With r2SCAN+rVV10 on r2SCAN geometries, we obtain for cleavage on the (110) plane of CaF2 (space group Fm-3m) (fluorite-type structure, cut between atomic planes 1.92 Å apart, with Ca and F outermost on both sides) (remark: not checked against measurements) a relaxed work of separation W_sep in the 1×1 surface cell (both surfaces combined) of 1.713 J/m2, a sum of the unrelaxed surface energies of the two cleavage faces (γ1 + γ2) of 1.97 J/m2 and an ideal cleavage strength (rigid separation, estimated at the opening where the r2SCAN stress peaks) of 13.2 GPa. With r2SCAN on HSE06 geometries, we obtain for a vacancy of Si next to interstitial H in diamond cubic Si (space group Fd-3m) (charge 0, spin 1/2, about Cs symmetry, nucleus: Si with 4 Si at 2.35 to 2.36 Å, 3.81 Å from the atom with the most spin, mean of 2 alike) a ∫(ρ↑ − ρ↓) dV over the atom's Voronoi cell of 0.038 electrons. Calculations on a surface N atom (bonded to 6 W; 2.3 Å below the surface's top heavy atom; one of 8 alike) of bare tetragonal W2N(001), of the β-Mo2N type with r2SCAN+rVV10 (remark: the surface is metastable, as it has a lower form) yield a min. N-W bond distance of 2.01 Å and a largest bond length d(N–W) of 2.16 Å. Calculations on the molybdenum (110) surface with adsorbed CH3O (1.12 nm² cell) with optB88-vdW//rev-vdW-DF2 yield a Ē_f per adsorbate (θ = 0.9 nm⁻², zero of energy: CH4(g), H2O(g), H2(g)) of -0.63 eV, a Ē_f per adsorbate (θ = 3.6 nm⁻², zero of energy: CH4(g), H2O(g), H2(g)) of -0.63 eV, a Ē_f per adsorbate (θ = 5.3 nm⁻², zero of energy: CH4(g), H2O(g), H2(g)) of -0.55 eV, a Ē_f per adsorbate (θ = 7.1 nm⁻², zero of energy: CH4(g), H2O(g), H2(g)) of -0.40 eV, a Ē_f per adsorbate (θ = 8.9 nm⁻², zero of energy: CH4(g), H2O(g), H2(g)) of -0.25 eV and a Ē_f per adsorbate (θ = 10.7 nm⁻², zero of energy: CH4(g), H2O(g), H2(g)) of 0.00 eV. Calculations on the reaction SiMe2(C2H4CF3)(NMe2) → C7H15F3NSi* + H* (by C-H scission; SiMe2(C2H4CF3)(NMe2) = (dimethylamino)dimethyl(3,3,3-trifluoropropyl)silane) on pristine Cu(111) (0.88 nm² cell) with optB88-vdW//r2SCAN+rVV10 (remark: r2SCAN+rVV10 missed its lab check on barriers; crowded by its periodic images) yield an activation barrier from the adsorbed state of 0.96 eV and a transition-state energy relative to the separated reactants of -0.06 eV. Calculations on CsCl-type MgAu with PBEsol (remark: not checked against measurements) yield an electron-phonon coupling strength λ of 0.370, a transport electron-phonon coupling constant λtr of 0.406 and a logarithmically averaged phonon energy ħω_log of 7.96 meV. Calculations on the aqueous equilibrium [Au(H2O)2]⁺ + C3H4N2 ⇌ [Au(C3H4N2)(H2O)]⁺ + H2O (ligand, in any protonation state: imidazole) with ωB97M-V/C-PCM//B3LYP-D4 with no outer waters (remark: the same calculation in ωB97M-V/SMD missed its lab check) yield a log10 of the association constant at 25 °C of 15.6. Calculations on the point defect Si_i in 4H-silicon carbide (4H polytype, charge +3, spin 1/2, about C3v symmetry, nucleus: Si with 3 C at 1.83 Å and 6 Si at 2.36 to 2.37 Å, part of the defect and with the most spin) with HSE06 (remark: this charge is never the stable one; the isotropic part lacks core polarization) yield an eigenvalue of A(²⁹Si) closest to zero of -1033 MHz, a ²⁹Si A-tensor principal component of second-largest magnitude of -1033 MHz and a ²⁹Si A-tensor eigenvalue of greatest magnitude of -1154 MHz. With LAK ΔSCF on r2SCAN geometries, we obtain for an O atom (neighbours Ga at 1.91 Å (which has 4 O), In at 2.21 Å (4 O), In at 2.33 Å (6 O), In at 2.42 Å (6 O); 1.95 Å from the defect) at an O vacancy (charge +2; the missing O was bonded to 3 In and 1 Zn; nearest metals In at 2.2 Å, Zn at 2.3 Å, In at 2.4 Å, In at 2.6 Å and Ga at 3.1 Å) in amorphous InGaZnO4 (remark: not checked against measurements; a learned potential made the glass; without the cell's charged background, about 0.2 eV higher per unit of positive charge) an EB(O 1s) − ⟨EB(O 1s, defect-free film)⟩ of 0.77 eV. Calculations on SiClF2 adsorption on Ni-terminated δ-Ni2Si(100), axes ordered b < a < c with rev-vdW-DF2 yield a nearest-neighbour Si_ads–Ni_surf distance of 2.20 Å, a nearest-neighbour Cl_ads–Ni_surf distance of 2.28 Å, a F–Si bond length in the adsorbate of 1.61 Å and a Si–Cl bond length in the adsorbate of 2.23 Å. With r2SCAN+rVV10, we obtain for atomic Cl adsorbed on fluorinated α-Al2O3(0001), with 5.1 terminal F and 5.1 bridging F per nm² (coverage 0.73 per nm²) (remark: not checked against measurements) an adsorption energy, defined as E(adsorbate/surface) − E(surface) − E(free adsorbate) of -0.59 eV and a ΔE_ads relative to ½ Cl2(g) of 0.72 eV. With rev-vdW-DF2, we obtain for the band of the bend of OH bonded to three Hf (mixed with the bend of OH bonded to two Hf; the higher in wavenumber of 2 such; one mode per cell) at the reacting site after the step O-H* + HfCl4 → O-HfCl3* + HCl on hydroxylated monoclinic HfO2(001), with 7.6 bridging OH per nm² (1.1 nm² cell) (remark: not checked against measurements; the product may have lower forms) an absolute IR intensity A per cell (E-field perpendicular to the surface) of 59 km/mol.